First-principles data

ZrPtSi (space group P4/nmm) was studied in DFT (LDA), where its calculated bandgap energy equals 0.00 eV.

8H-ZnS (space group P63mc) (-1.6% biaxial strain in the (0001) plane) was studied in DFT (LDA), where its average electron effective mass equals 0.17 mₑ. In the lab, unstrained ZnS (phase not stated) shows an electron mass of 0.28 m_e (300 K).